DFT results

formula	space group	functional	result
LaPrO2Te	I4mm	DFT-r2SCAN	hole effective mass in the ab plane 0.40 m_0; hole effective mass along c 2.5 m_0
AgTa(AsO₄)₂	P3̄m1	DFT-r2SCAN	hole effective mass in the ab plane 2.9 m_0; hole effective mass along c 10 m_0
NiCo2O6	C2/m	r2SCAN+U+rVV10	hole effective mass at 19° from [101̄] 1.8 m_0; hole mass along the b-axis 2.6 m_0; hole effective mass at 22° from [101] 2.6 m_0
SmV2O6(IO3)	Pbcm	DFT-r2SCAN	hole mass along the b-axis 2.6 m_0; hole effective mass along c 12 m_0; hole effective mass along a 14 m_0
K₄SnSb₂F₁₄	P1̄	DFT-r2SCAN	effective mass of holes at 21° to the c-axis 12 m_0; hole effective mass at 24° from [111] 16 m_0
fergusonite YNbO4	C2/c	DFT-r2SCAN	hole effective mass at 22° from the c* axis 1.3 m_0; effective mass of holes at 22° to the a-axis 2.3 m_0; hole mass along the b-axis 7.1 m_0
SrCeVO₄ (strontium cerium vanadium oxide)	I4mm	r2SCAN+U	hole effective mass in the ab plane 24 m_0
Rb₄CaF₆ (rubidium calcium fluoride)	R3̄c	DFT-r2SCAN	hole effective mass along c 32 m_0